With r²SCAN+rVV10, we obtain for the band of the bend of SiH bonded to two N and O (the higher in wavenumber of 2 such; one mode per cell) at the reacting site after the step Hf-O-H* + SiH(NMe2)3 → Hf-O-SiH(NMe2)2* + HNMe2 (earlier: HfCl4 binds at O-H and loses Cl as HCl, then H2O replaces the grafted group's Cl with OH, releasing HCl (three times)) on OH-terminated α-cristobalite SiO₂(101) with 4.9 single Si-OH groups per nm² (cell covering 1.6 square nanometres) (remark: not checked against measurements; the product may have lower forms) an infrared band strength per cell for out-of-plane polarisation of 22 km/mol.